Calculated properties

We ran binary-encounter-Bethe (BEB) theory on G0W0 levels//ωB97X-D3(BJ) on gaseous AlMe2(GeH3) (name: (germyl)dimethylaluminium) (remark: this method missed its lab check) and found that its maximum total ionisation cross section by electron impact is 15.1 Å².

When gaseous GeHEt2 (name: diethylhydridogermanium) is calculated with binary-encounter-Bethe (BEB) theory on G0W0 levels//ωB97X-D3(BJ) (remark: this method missed its lab check), the maximum total ionisation cross section by electron impact is 16.7 Å².